Calculated properties

- ordered ScAs0.5Sb0.5 [R-3m], ε_biax = +1.5% in the (10-10) plane: GGA-PBEsol electronic DOS in a window of about ±0.2 eV centered on the Fermi energy 0.209 states/eV per atom, average Fermi velocity 6.444 10⁵ m/s, energy difference ΔE with respect to the unstrained lattice 4.052 meV atom⁻¹, half-trace of the in-plane stress tensor (compression negative) 1.949 GPa
- BaCaSb [P4/nmm]: mBEEF electronic DOS in a window of about ±0.2 eV centered on the Fermi energy 1.475 states/eV per atom
- Mg2NiAl [P6_3/mmc], -1.5% [1-100] uniaxial strain: r²SCAN electronic DOS in a window of about ±0.2 eV centered on the Fermi energy 0.311 states/eV per atom, energy difference ΔE with respect to the unstrained lattice 1.360 meV atom⁻¹, longitudinal stress in uniaxial tension (+) or compression (−) -1.812 GPa
- Ru3Co3Ni [I4mm], (001)-plane biaxial strain: -4.5%, cell clamped out of plane: GGA-PBEsol electronic DOS in a window of about ±0.2 eV centered on the Fermi energy 1.336 states/eV per atom, energy difference ΔE with respect to the unstrained lattice 103.3 meV atom⁻¹, half-trace of the in-plane stress tensor (compression negative) -35.31 GPa
- IrHgSe4 [P2/m]: r²SCAN electronic DOS in a window of about ±0.2 eV centered on the Fermi energy 0.449 states/eV per atom
- GdMnSi [P4/nmm]: TM electronic DOS in a window of about ±0.2 eV centered on the Fermi energy 0.575 states/eV per atom, DOS spin polarization near EF -5.65 %, largest local magnetic moment (spin contribution) 6.898 μ_B
- Mn3Ga4 [Immm]: GGA-PBEsol electronic DOS in a window of about ±0.2 eV centered on the Fermi energy 0.682 states/eV per atom, DOS spin polarization near EF -25.96 %, largest local magnetic moment (spin contribution) 2.832 μ_B
- NbNi2Si2 [I4/mmm]: GGA-PBEsol electronic DOS in a window of about ±0.2 eV centered on the Fermi energy 0.592 states/eV per atom, Voigt–Reuss–Hill shear modulus 87.84 GPa, Young's modulus (Voigt–Reuss–Hill average) 231.2 GPa, elastic stiffness coefficient c11 285.6 GPa, elastic stiffness coefficient c12 164.3 GPa, elastic stiffness coefficient c13 163.2 GPa
- Hf6RhPb2 [P-62m], +1% [0001] uniaxial strain: r²SCAN electronic DOS in a window of about ±0.2 eV centered on the Fermi energy 0.731 states/eV per atom, longitudinal stress in uniaxial tension (+) or compression (−) 0.865 GPa
- La3HfN2 [I4/mmm]: HSE electronic DOS in a window of about ±0.2 eV centered on the Fermi energy 0.645 states/eV per atom
- C40 TaSi2 [P6422], -1.5% biaxial strain in the (0001) plane: SCAN electronic DOS in a window of about ±0.2 eV centered on the Fermi energy 0.362 states/eV per atom
- AgAl5 [P-3m1]: GGA-PBEsol electronic DOS in a window of about ±0.2 eV centered on the Fermi energy 0.401 states/eV per atom
- SrLaRu2Pb2 [P4mm], same cell size and shape as SrLaRu2Ge2: r²SCAN electronic DOS in a window of about ±0.2 eV centered on the Fermi energy 0.857 states/eV per atom
- Nb2MoS2Se4 [P3m1], +1.2% [11-20] uniaxial strain: rev-vdW-DF2 electronic DOS in a window of about ±0.2 eV centered on the Fermi energy 0.612 states/eV per atom, energy difference ΔE with respect to the unstrained lattice 1.178 meV atom⁻¹, longitudinal stress in uniaxial tension (+) or compression (−) 1.602 GPa
- NiAl2B2 [P4/mbm]: MGGAC electronic DOS in a window of about ±0.2 eV centered on the Fermi energy 0.267 states/eV per atom
- Cr3W2 [C2/m]: HSE electronic DOS in a window of about ±0.2 eV centered on the Fermi energy 0.409 states/eV per atom
- C15 EuRh2, ε_biax = -1.2% in the (001) plane: WC electronic DOS in a window of about ±0.2 eV centered on the Fermi energy 2.560 states/eV per atom, DOS spin polarization near EF 76.26 %, largest local magnetic moment (spin contribution) 6.549 μ_B
- Ni3In [I4/mmm]: r²SCAN electronic DOS in a window of about ±0.2 eV centered on the Fermi energy 1.351 states/eV per atom, average Fermi velocity 1.886 10⁵ m/s, Voigt–Reuss–Hill shear modulus 54.18 GPa, Young's modulus (Voigt–Reuss–Hill average) 147.3 GPa, elastic stiffness coefficient c11 227.4 GPa, elastic stiffness coefficient c12 132.0 GPa
- Mo2In2C [P63/mmc], +1% biaxial strain in the (0001) plane: BEEF-vdW electronic DOS in a window of about ±0.2 eV centered on the Fermi energy 0.573 states/eV per atom, energy difference ΔE with respect to the unstrained lattice 2.656 meV atom⁻¹, half-trace of the in-plane stress tensor (compression negative) 2.439 GPa
- BaIr2Ga5 [Immm]: HSE electronic DOS in a window of about ±0.2 eV centered on the Fermi energy 0.340 states/eV per atom
- MgHfCu4 [F-43m]: r²SCAN electronic DOS in a window of about ±0.2 eV centered on the Fermi energy 0.320 states/eV per atom
- Zr2Ru3CoSi2Ge [Amm2]: BEEF-vdW electronic DOS in a window of about ±0.2 eV centered on the Fermi energy 0.629 states/eV per atom
- Zr2Nb2CN [P3m1], on the lattice of Ta2Nb2CN: r2SCAN+rVV10 electronic DOS in a window of about ±0.2 eV centered on the Fermi energy 0.518 states/eV per atom
- Zr2Ag2Mg3Sn [Fmmm]: rMS-RPBEl electronic DOS in a window of about ±0.2 eV centered on the Fermi energy 0.602 states/eV per atom